Computed values

At the r2SCAN+rVV10 level, I4/mcm Co2B(101) on Cmcm YSi(001) shows an interface separation energy of 3.01 J/m2, a minimum interfacial distance of 2.12 angstrom and a V_CPD of 1.30 eV.
According to r2SCAN+rVV10, Pnma LaAsTe(001) on R-3m RbErS2(10-11), fit 3 has an interface separation energy of 0.716 J/m2, a minimum interfacial distance of 2.82 angstrom and an interface dipole of 0.544 eV.
According to r2SCAN+rVV10, the hexagonal MoSe₂(0001)/monoclinic Ta₂O₅(100) interface has an interface separation energy of 0.401 J/m2, a minimum interfacial distance of 3.04 angstrom and an interface dipole of -0.140 eV.
At the r2SCAN+rVV10 level, the body-centered cubic W(110)/cubic CoGa(110) interface shows an interface separation energy of 4.83 J/m2, a minimum interfacial distance of 2.55 angstrom and a V_CPD of -0.257 eV.
According to r2SCAN+rVV10, the body-centered cubic Ta(110)/bcc Cs(110) interface has an interface separation energy of 1.03 J/m2, a minimum interfacial distance of 3.55 angstrom and a V_CPD of 2.95 eV.
According to r2SCAN+rVV10, the wurtzite-stannite Cu₂MgSiS₄(010)/chalcopyrite-type CuPN₂(110) interface has an interface separation energy of 0.762 J/m2, a minimum interfacial distance of 1.95 angstrom and an interface dipole of -0.0529 eV.
According to r2SCAN+rVV10, the cubic LaAlO₃(110)/tetragonal HgCdTe₂(112) [zincblende (110)] interface has an interface separation energy of 0.371 J/m2, a minimum interfacial distance of 2.23 angstrom and an interface dipole of -0.453 eV.
At the r2SCAN+rVV10 level, the hexagonal close-packed Os(0001)/monoclinic As₂S₃(010) interface (remark: this method failed a lab check: work of separation) shows an interface separation energy of 2.14 J/m2.
At the r2SCAN+rVV10 level, the rhombohedral RbLuS₂(101̄1)/orthorhombic Cu₃AsS₄(110) interface shows an interface separation energy of 0.539 J/m2, a minimum interfacial distance of 2.24 angstrom and an interface dipole of -1.53 eV.
At the r2SCAN+rVV10 level, the orthorhombic perovskite LaCrO₃(100)/cubic SrTiO₃(110) interface shows an interface separation energy of 3.32 J/m2, a minimum interfacial distance of 1.92 angstrom and an interface dipole of -0.194 eV.
According to r2SCAN+rVV10, the trigonal MgI₂(0001)/cubic Mg₂Sn(111) interface has an interface separation energy of 0.203 J/m2, a minimum interfacial distance of 3.46 angstrom and an interface dipole of -0.424 eV.
At the r2SCAN+rVV10 level, the cubic BaMoO₃(111)/orthorhombic MgGeN₂(010) interface (remark: this method failed a lab check: work of separation) shows an interface separation energy of 2.49 J/m2.
At the r2SCAN+rVV10 level, double-layer SnSeS (remark: this method failed a lab check: work of separation) shows a separation work of 0.253 J/m2.
At the r2SCAN+rVV10 level, the rutile-type RuO₂(100)/L-Mg₂NF(001) interface (remark: this method failed a lab check: work of separation) shows an interface separation energy of 0.899 J/m2.
At the r2SCAN+rVV10 level, the cubic RbCl(110)/tetragonal CuGaS₂(101) interface, lattice match 2 shows an interface separation energy of 0.479 J/m2, a minimum interfacial distance of 2.32 angstrom and an interface dipole of -2.08 eV.
At the r2SCAN+rVV10 level, the cubic CdS(110)/2H delafossite AgAlO₂(101̄0) interface shows an interface separation energy of 0.633 J/m2, a minimum interfacial distance of 2.27 angstrom and an interface dipole of 0.299 eV.
According to r2SCAN+rVV10, the cubic La₂O₃(110)/cubic SrZrO₃(110) interface has an interface separation energy of 1.64 J/m2, a minimum interfacial distance of 2.08 angstrom and an interface dipole of -1.52 eV.
At the r2SCAN+rVV10 level, the hexagonal AgCoO₂(101̄0)/tetragonal GeO₂(110) interface shows an interface separation energy of 0.679 J/m2, a minimum interfacial distance of 2.02 angstrom and an interface dipole of -0.498 eV.
According to r2SCAN+rVV10, I4/mmm In(101) on Cmcm Zr3AlN(001) has an interface separation energy of 2.28 J/m2, a minimum interfacial distance of 2.84 angstrom and a V_CPD of 0.0183 eV.
According to r2SCAN+rVV10, the TiSi₂(001) (Fddd)/tetragonal ZnSiAs₂(110) interface (remark: this method failed a lab check: work of separation) has an interface separation energy of 1.42 J/m2.
At the r2SCAN+rVV10 level, P-62m Pd2Si(0001) on I4/mmm In(101) shows an interface separation energy of 2.03 J/m2, a minimum interfacial distance of 2.67 angstrom and a V_CPD of 0.689 eV.
According to r2SCAN+rVV10, the tetragonal Pt₂Si(101)/monoclinic Gd₃BiO₃(201̄) interface, lattice match 2 (remark: this method failed a lab check: work of separation) has an interface separation energy of 2.39 J/m2.
At the r2SCAN+rVV10 level, the orthorhombic AgCu₂PS₄(010)/rhombohedral KPrS₂(0001) interface shows an interface separation energy of 0.211 J/m2, a minimum interfacial distance of 3.23 angstrom and an interface dipole of 1.23 eV.
According to r2SCAN+rVV10, the cubic PrH₂(111)/anti-ThCr2Si2-type Gd₂BiO₂(101) interface has an interface separation energy of 1.23 J/m2, a minimum interfacial distance of 2.35 angstrom and a V_CPD of -0.820 eV.
According to r2SCAN+rVV10, the orthorhombic SiS₂(010)/cubic PbSe(100) interface has an interface separation energy of 0.228 J/m2, a minimum interfacial distance of 3.45 angstrom and an interface dipole of -0.106 eV.
According to r2SCAN+rVV10, the cubic TiN(100)/cubic KCl(100) interface (remark: this method failed a lab check: work of separation) has an interface separation energy of 0.335 J/m2.
At the r2SCAN+rVV10 level, the tetragonal MnPd(110)/full-Heusler Co₂MnSn(111) interface shows an interface separation energy of 3.44 J/m2, a minimum interfacial distance of 2.30 angstrom and a V_CPD of 0.0357 eV.
According to r2SCAN+rVV10, I4/mcm Zr2Ni(110) on Fm-3m Au(111) has an interface separation energy of 3.81 J/m2, a minimum interfacial distance of 2.71 angstrom and a V_CPD of -1.75 eV.
At the r2SCAN+rVV10 level, the tetragonal Ba₄Sb₂O(001)/kesterite-type Cu₂ZnSnS₄(001) interface, lattice match 2 shows an interface separation energy of 1.60 J/m2, a minimum interfacial distance of 2.51 angstrom and an interface dipole of -0.669 eV.
According to r2SCAN+rVV10, the monoclinic In₂Ge₂O₇(110)/trigonal Te(101̄0) interface has an interface separation energy of 0.342 J/m2, a minimum interfacial distance of 2.60 angstrom and an interface dipole of 0.642 eV.
According to r2SCAN+rVV10, Fm-3m Pt(111) on P63/mmc InGaO3(0001) (remark: this method failed a lab check: work of separation) has an interface separation energy of 1.11 J/m2.
According to r2SCAN+rVV10, the t-ZrO₂(001)/monoclinic Sr₂B₂O₅(101) interface, lattice match 3 has an interface separation energy of 0.877 J/m2, a minimum interfacial distance of 2.00 angstrom and an interface dipole of 2.14 eV.